Computed values

crystal; space group; system; theory; result; experimental value
tin lead oxide Sn₃Pb₅O₁₂; P1; +1% biaxial strain in the (001) plane; mTASK; calculated electronic band gap 1.42 eV; -
27R-SiC; -; +2% uniaxial strain along [0001], other dimensions held; r2SCAN+D3(BJ); calculated electronic band gap 2.31 eV; unstrained SiC (α (wurtzite), P63mc): band gap = 3.3 eV (indirect)
intermetallic Sc₄Co; I4/m; +1% biaxial strain in the (100) plane; r2SCAN meta-GGA; volume 21.0 Å3/atom; -
GdZn2Al2; I4/mmm; -; r2SCAN meta-GGA; lowest zone-center optical phonon frequency (negative if imaginary) 91.41 1/cm; -
cesium potassium lead oxide Cs₃KPb₄O₆; R3; -; DFT-LDA; ΔE_f -1.49 eV/atom; -
Ti₆Se₅O; P6̄2m; -; GGA-PBEsol; volume 15.4 Å3/atom; -
Na2SrS2; P-3m1; -; WC; hole effective mass (harmonic mean over directions) 1.550 m_0; -
platinum iridium silicide Pt₂IrSi₃; P4/mmm; -; GGA-PBEsol; B_0 216 GPa; -